DFT results

[rev-vdW-DF2] Ga₃SbB₂N₆ in #156: density = 5.174 g/cm³, mean distance to the nearest neighbour = 1.842 Å, lattice constant a = 2.933 Å, lattice constant c = 18.81 Å, mean distance from the Sb site to its 4 nearest neighbours = 2.357 Å
[DFT (PBEsol)] HfNbAlC in #164: volume = 15.3 Å³ per atom
[DFT (PBEsol)] Pb₂ZrNbO₆ in #123, uniaxial strain ε = +1% along [001]: volume = 13.7 Å³ per atom
[DFT (PBE)] InGaPBi in R3m: elastic constant C33 = 88.56 GPa, elastic constant C44 = 20.28 GPa
[DFT (PBEsol)] Hf₃Si₃N₈ in #146: hole mass (harmonic mean over directions) = 1.515 m_e
[DFT (PBEsol)] Sn₂O in #141, lattice parameters set to Sn₂N values: density of states within about 0.2 eV of the Fermi level = 0.263 states/eV per atom
[HSE06@PBE] cubic CsPbBr3 in Pm-3m, +1.5% biaxial strain in the (001) plane: calculated smallest direct gap = 1.967 eV
[PET-MAD-S 1.6 (machine-learned potential)] CaCu3Zn2 in Cmmm, -1% biaxial strain in the (010) plane: energy relative to the unstrained cell = 1.353 meV/atom, mean in-plane stress, positive in tension = -1.370 GPa
[DFT (PBE)] ZrFeH₂ in #65 (remark: doubtful: it includes the strain energy of another functional's geometry): formation energy = -0.21 eV per atom
[DFT (PBEsol)] NaCl-type CaSe, +1.12% shear, axes [001] and [110]: mean distance to the nearest neighbour = 2.938 Å, shortest distance from Ca to its first shell of neighbours = 2.938 Å, longest distance from Ca to its first shell of neighbours = 2.938 Å
[DFT (PBEsol)] beta-tridymite SiO₂ in #194, under uniaxial strain of +2.4% in the [112̄0] direction, other dimensions fixed: mean electron effective mass = 0.56 electron masses [experimental value: SiO2 (amorphous): electron mass 0.5 m_e (film, tunnelling effective mass, thermally grown thin oxide, Fowler-Nordheim tunnelling)]
[DFT (PBE)] AlGaCO in #160, at a pressure of 20 GPa (remark: without LO-TO splitting): highest zone-center phonon frequency = 774 cm⁻¹
[PBE+U] K₂CrI₆O₁₈ in #2: formation energy = -1.16 eV per atom
[PET-OMat-S (machine-learned potential)] ZrRuPtSi₂ in #119: bulk modulus = 186 GPa
[vdW-DF-cx] NbS₂F in #38: volume = 24.0 Å³ per atom
[DFT (PBE)] GaAlNP in #25: density of states at the Fermi level = 0.026 states/eV per atom, shear modulus (Hill average) = 65.50 GPa, Young's modulus (Hill average) = 164.6 GPa
[DFT (PBEsol)] TiTa₂Al₉ in #69: bulk modulus = 130 GPa
[PET-OMat-S (machine-learned potential)] TaW₃Mo₂N₆ in #156, (0001) biaxial strain, ε = -1.6%: energy relative to the unstrained cell = 9.539 meV/atom, mean in-plane stress, positive in tension = -9.557 GPa
[DFT (PBE)] ZrMo3Fe3Si6 in Cmm2, at 10 GPa (remark: not the ground state): net magnetic moment = 0.45 μB per atom
[DFT (r2SCAN)] CdS in #187: density of states within about 0.4 eV of the Fermi level = 0.102 states/eV per atom
[PET-OMat-S (machine-learned potential)] Cu2SiP2Cl2 in Fmm2: volume = 23.3 Å³ per atom
[BLYP] PbMgSSe in #160: volume = 30.1 Å³ per atom
[DFT (PBE)] CrBi₂S₂Te₂, free-standing 2D crystal (remark: doubtful): work function = 4.01 eV
[PBE+D3(BJ)] mitrofanovite Pt₃Te₄, (0001) biaxial strain, ε = -0.8%: strain normal to the (0001) plane = 0.974 %